With HSE, we obtain for an interstitial scandium atom in c-Si (energetically preferred configuration in each charge state) a relaxation volume (charge +2, Fermi level at the valence band top) of 16.0 Å³, a relaxation volume (charge +2, Fermi level at the conduction band bottom) of 10.3 Å³, a slope of the formation energy with tensile biaxial strain in the (001) plane (charge +2, Fermi level at the valence band top) of -123 meV/%, a slope of the formation energy with tensile strain under uniaxial stress along [110] (charge +2, Fermi level at the valence band top, minimum over orientations) of -59 meV/% and a slope of the formation energy with tensile strain under uniaxial stress along [110] (charge +2, Fermi level at the valence band top, maximum over orientations) of -56 meV/%.
With DD-r2SCAN, we obtain for P on Si's site next to a vacancy of C in 4H-SiC (P63mc) (in its lowest form at each charge) (remark: not checked against measurements) a relaxation volume (charge -1, Fermi level at the valence band top) of -2.0 Å³, a relaxation volume (charge -1, Fermi level at the conduction band bottom) of -2.5 Å³, a slope of the formation energy with tensile biaxial strain in the (001) plane (charge -1, Fermi level at the valence band top) of 141 meV/%, a slope of the formation energy with tensile strain under uniaxial stress along [100] (charge -1, Fermi level at the valence band top, minimum over orientations) of -79 meV/% and a slope of the formation energy with tensile strain under uniaxial stress along [100] (charge -1, Fermi level at the valence band top, maximum over orientations) of 179 meV/%.